Calculated properties

When the (10-10) surface of PtNi2Al3 (P-3m1) (10.8 Å film) is calculated with HISS (remark: doubtful: it includes the strain energy of another functional's geometry), the E_surf is 2.02 J m⁻².
When MnP-type IrSi (010) (Pnma) (4.9 Å film) is calculated with DFT (r2SCAN), the E_surf is 2.11 J m⁻².
We ran DFT (LDA) on monoclinic CdSbP (100) (C2) (8.8 Å film) (remark: doubtful: it includes the strain energy of another functional's geometry) and found that its E_surf is 0.58 J m⁻².
We ran r²SCAN+D3(BJ)+SOC on tetragonal La9Ga4 (101) (I4/m) (9.3 Å film) (remark: doubtful: it includes the strain energy of another functional's geometry) and found that its E_surf is 0.99 J m⁻².
When tetragonal ordered LaGa0.8Al0.2 (101) (P4/mmm) (10.9 Å film) is calculated with HISS (remark: doubtful: it includes the strain energy of another functional's geometry), the E_surf is 1.17 J m⁻².
When tetragonal CaSc2Pt3 (110) (P4/mmm) (9.2 Å film) is calculated with DFT (LDA) (remark: doubtful: it includes the strain energy of another functional's geometry), the E_surf is 1.39 J m⁻².
We ran hybrid DFT (HSE06) on tetragonal Na4UO5 (001) (I4/m) (4.6 Å film) and found that its E_surf is 0.50 J m⁻².
We ran mBEEF on trigonal ordered Mg0.5Cd0.5S0.5Se0.5 (11-20) (P3m1) (4.2 Å film) (remark: doubtful: it includes the strain energy of another functional's geometry) and found that its E_surf is 0.36 J m⁻².
When hexagonal KHBr2 (11-20) (P6_3/mmc) (12.8 Å film) is calculated with MACE-MPA-0+D3(BJ) (machine-learned potential), the E_surf is 0.21 J m⁻².
When monoclinic NbV6Mo2 (100) (C2/m) (9.1 Å film) is calculated with GAM (remark: doubtful: it includes the strain energy of another functional's geometry), the E_surf is 3.32 J m⁻².
We ran PET-OMAD-S (machine-learned potential) on tetragonal Sc2HfIn3 (101) (P4/mmm) (6.1 Å film) and found that its E_surf is 1.43 J m⁻².
We ran SevenNet-0 (machine-learned potential) on D022 NbAl3 (100) (5.7 Å film) and found that its E_surf is 1.50 J m⁻².
We ran HISS on antiferroelectric NaCN (001) (9.7 Å film) (remark: doubtful: it includes the strain energy of another functional's geometry) and found that its E_surf is 0.45 J m⁻².
We ran DFT (PBEsol) on rhombohedral Pd4Ag (10-11) (R-3m) (4.8 Å film) and found that its E_surf is 1.80 J m⁻².
We ran PET-OMAD-S (machine-learned potential) on orthorhombic TiV2Ir (110) (Ama2) (3.9 Å film) and found that its E_surf is 2.59 J m⁻².
When orthorhombic MnAl2Ge (001) (Cmcm) (7.9 Å film) is calculated with HSE12 (remark: doubtful: it includes the strain energy of another functional's geometry), the E_surf is 1.26 J m⁻².